{"compound": "Si3N4 layer on the (001) surface of silicon", "system": "N atom (bonded to 3 Si at 1.71 to 1.79 Å; 4.9 Å from the defect's centre; 0.2 Å into the amorphous Si3N4 from the interface) at interstitial H (charge -1; 0.8 Å into the Si from the interface) in a stack", "method": "HSE06 ΔSCF", "remark": "atoms' shifts narrowly missed their lab check; one small model of the interface", "nitrogen 1s binding energy minus its average over the interior of the amorphous Si3N4 lacking the defect [eV]": -0.72}
{"compound": "epitaxial Al0.25Ga0.75N constrained to the in-plane lattice of its GaN(0001) substrate", "system": "N atom (bonded to 4 Ga at 1.88 to 1.99 Å; 2.7 Å from the defect's centre; 4.3 Å into the GaN from the interface at the Ga face (0001) of GaN) at interstitial H (charge +1; 2.4 Å into the GaN from the interface at the Ga face (0001) of GaN) in a stack", "method": "PBEsol ΔSCF on HSE06 geometries", "remark": "atoms' shifts narrowly missed their lab check; one small model of the interface; the alloy is an ordered stand-in", "N 1s BE shift (reference: mean line position inside defect-free GaN) [eV]": 0.55, "initial-state component of the N 1s binding-energy shift, referenced to the average peak position inside the pristine GaN [eV]": 0.58, "final-state contribution to the N 1s binding-energy shift relative to the mean line inside defect-free GaN [eV]": -0.03}
{"compound": "F-terminated amorphous SiO2 (4.1 F nm⁻²)", "system": "N atom (bonded to 3 C; one of 2 alike) of intact adsorbed 1,3-dimethylimidazol-2-ylidene, adsorbed at an areal density of 0.69/nm²", "method": "PBEsol ΔSCF on r2SCAN+rVV10 geometries", "remark": "not checked against measurements; one small patch, and a learned potential made the glass; the surface is metastable, as it has a lower form", "ΔEB(N 1s) relative to N bonded to 3 C in gas-phase IMe [eV]": 1.36}